DFT results

ottemannite Sn2S3 (Pnma) by r²SCAN + spin-orbit coupling (remark: The undoped crystal's own electrons and holes change the coefficient by 10 μV/K or more up to 10¹⁹ per cm³ at 900 K, and the second set's often at heavier doping and lower temperature too. Those values hang on the gap, and on giving electrons and holes the same relaxation time. r2SCAN usually makes a gap too narrow. HSE06 gives these bands a gap of 1.24 eV) => ratio of a-axis electrical conductivity to relaxation time at 600 K without doping 0.0035 ×10¹⁸ per Ω m s, ratio of a-axis electrical conductivity to relaxation time at 900 K without doping 0.086 ×10¹⁸ per Ω m s, relaxation-time-normalized electrical conductivity of the undoped crystal parallel to the b axis at 600 K 0.0049 ×10¹⁸ per Ω m s, relaxation-time-normalized electrical conductivity of the undoped crystal parallel to the b axis at 900 K 0.13 ×10¹⁸ per Ω m s, undoped conductivity σ along lattice vector c divided by scattering time τ at 600 K 0.0036 ×10¹⁸ per Ω m s, undoped conductivity σ along lattice vector c divided by scattering time τ at 900 K 0.080 ×10¹⁸ per Ω m s
Bi₁₀Mo₃O₂₄ (C2) by r2SCAN => elastic tensor component C44 35.1 GPa, elastic tensor component C55 30.2 GPa, elastic tensor component C66 29.1 GPa, elastic tensor component C15 10.2 GPa, elastic tensor component C25 -3.4 GPa, elastic tensor component C35 1.6 GPa